{"formula": "zinc-blende GaAs", "sg": "F-43m", "case": "vacancy of Ga next to interstitial H, charge -1, spin 1/2, about Cs symmetry, nucleus: As with 4 Ga at 2.45 to 2.47 Å, 4.15 Å from the atom with the most spin, mean of 2 alike", "xc": "PBEsol on HSE06 geometries", "remark": "probably depends on the cell's size; the isotropic part lacks core polarization; in a test radical the isotropic part was over 25% off the all-electron value", "isotropic hyperfine coupling to arsenic-75 [MHz]": 5.96, "⁷⁵As anisotropic hyperfine constant b (A∥ = a + 2b) [MHz]": 8.43}